Formula & System & Theory & Remark & Initial-state Ga 2p BE shift vs. the perfect crystal (avg. of 2 atoms, 2.4 Å from defect center) [eV] & Initial-state Ga 2p BE shift vs. pristine bulk (one atom, 2.5 Å from defect center) [eV] & Initial-state Ga 2p BE shift vs. pristine bulk (one atom, 3.3 Å from defect center) [eV] & Initial-state Ga 2p BE shift vs. the perfect crystal (avg. of 2 atoms, 3.8 Å from defect center) [eV] & Initial-state Ga 2p BE shift vs. the perfect crystal (avg. of 2 atoms, 4.0 Å from defect center) [eV] \\
\hline
wurtzite gallium nitride & O_{N}-Li_{Ga}, charge state -1 & r2SCAN meta-GGA & such values missed their lab check, which had only other elements & -0.03 & -0.02 & -0.63 & -0.65 & -0.66 \\